Calculations on the band of the umbrella of CH3 bonded to N (2 modes per cell) at the reacting site before the step (O)2Hf(NEtMe)2* + H2O → (O)2Hf(NEtMe)(OH)* + HNEtMe (earlier: Hf(NEtMe)4 binds at O-H and loses NEtMe as HNEtMe, then the grafted group loses NEtMe as HNEtMe to another O-H) on amorphous SiO2 with 4.1 OH/nm² (A_cell = 1.5 nm²) with r²SCAN+rVV10 (remark: not checked against measurements; one small patch, and a learned potential made the glass) yield an IR intensity per cell with the field normal to the surface of 1.3 km/mol. Calculations on the band of the bend of CH bonded to two C and Ir (mixed with the C-C stretch of CH bonded to two C and Ir; bend of CH bonded to two C and Ru; the 3rd highest in wavenumber of 5 such; 2 modes per cell) at the reacting site after the step RuCp2 → Ru(C5H5)* + C5H5* on pristine Ir(111) (A_cell = 1.0 nm²) with rev-vdW-DF2 (remark: not checked against measurements; the product may have lower forms) yield an IR intensity per cell with the field normal to the surface of 0.1 km/mol. With DFT (PBEsol), we obtain for the band of the bend of PH bonded to Ga, In and P (the higher in wavenumber of 2 such; one mode per cell) at the reacting site before the step Zn(CH3)2(g) + H* → ZnCH3* + CH4(g) (at a surface P atom; with one H on each dimer) on H-terminated In0.5Ga0.5P(001)-(2×2) (A_cell = 1.3 nm²) (remark: not checked against measurements; rough, from few k-points) an I_IR per cell (in-plane, x + y) of 110 km/mol. Calculations on the band of the antisymmetric Si-N stretch of NH bonded to two Si (one mode per cell) at the reacting site after the step N-H* + SiMe3(NMe2) → N-SiMe3* + HNMe2 on β-Si3N4(10-10) with 4.5 NH2 and 4.5 NH per nm² (1.3 nm² cell) with DFT (PBEsol) (remark: not checked against measurements; the product may have lower forms; rough, from few k-points) yield an I_IR per cell (in-plane, x + y) of 21 km/mol. Calculations on the band of the C-H stretch of CH3 bonded to N (the lower in wavenumber of 2 such; one mode per cell) at the reacting site after the step HfCp(NMe2)3 → Hf(C5H5)(NMe2)2* + NMe2* on pristine Si(100) in the p(2×2) asymmetric-dimer structure (A_cell = 1.2 nm²) with rev-vdW-DF2 (remark: not checked against measurements; the product may have lower forms) yield an IR intensity per cell with the field normal to the surface of 0.1 km/mol. Calculations on the band of the umbrella of CH3 bonded to Si (2 modes per cell) at the reacting site before the step O-H* + O-SiMe2(NMe2)* → (O)2SiMe2* + HNMe2 (earlier: SiMe2(NMe2)2 binds at O-H and loses NMe2 as HNMe2) on hydroxylated α-Al2O3(0001) surface with 15.3 bridging OH groups per nm² (A_cell = 1.4 nm²) with r²SCAN+rVV10 (remark: not checked against measurements) yield an IR intensity per cell with the field normal to the surface of 19 km/mol. Calculations on the band of the skeletal bend at N bonded to two C, Hf and Ru (mixed with the rock of CH3 bonded to N; the higher in wavenumber of 2 such; 2 modes per cell) at the reacting site after the step Hf(NMe2)4 → Hf(NMe2)3* + NMe2* on bare Ru(0001) (1.0 nm² cell) with r²SCAN+rVV10 (remark: not checked against measurements; the product may have lower forms) yield an IR intensity per cell with the field normal to the surface of 1.0 km/mol. Calculations on the band of the antisymmetric Hf-Cl stretch of Cl bonded to Hf (one mode per cell) at the reacting site after the step HfCl4 → HfCl3* + Cl* on pristine Co(0001) (A_cell = 0.8 nm²) with rev-vdW-DF2 (remark: not checked against measurements; the product may have lower forms) yield an IR intensity per cell with the field normal to the surface of 1.0 km/mol. Calculations on the band of the rock of CH3 bonded to N (the higher in wavenumber of 2 such; one mode per cell) at the reacting site after the step SiMe3(NMe2) → SiMe3* + NMe2* on bare (-111) surface of monoclinic HfO2 (A_cell = 1.3 nm²) with DFT (PBEsol) (remark: not checked against measurements; the product may have lower forms) yield an IR intensity per cell with the field normal to the surface of 5.0 km/mol. With r²SCAN+rVV10, we obtain for the band of the Mo-C stretch of C bonded to three Mo and O (one mode per cell) at the reacting site after the step CoCp(CO)2 → Co(C5H5)(CO)* + CO* on pristine Mo(110) (A_cell = 1.1 nm²) (remark: not checked against measurements; the product may have lower forms) an IR intensity per cell with the field normal to the surface of 0.3 km/mol. Calculations on the band of the C-H stretch of CH3 bonded to N (the highest in wavenumber of 3 such; one mode per cell) at the reacting site after the step O-H* + Hf(NMe2)4 → O-Hf(NMe2)3* + HNMe2 on OH/H-terminated AlN(10-10) (one OH on each surface Al, one H on each surface N) (A_cell = 0.9 nm²) with DFT (PBEsol) (remark: not checked against measurements; the product may have lower forms) yield an IR intensity per cell with the field normal to the surface of 0.5 km/mol. Calculations on the band of the symmetric C-H stretch of CH3 bonded to C (2 modes per cell) at the reacting site before the step O-AlMe(OiPr)* + H2O → O-Al(OH)(OiPr)* + CH4 (earlier: AlMe2(OiPr) monomer binds at O-H and loses Me as CH4) on amorphous InGaZnO4 with 6.9 OH/nm² (A_cell = 1.2 nm²) with r²SCAN+rVV10 (remark: not checked against measurements; one small patch, and a learned potential made the glass) yield an IR intensity per cell with the field normal to the surface of 5.5 km/mol.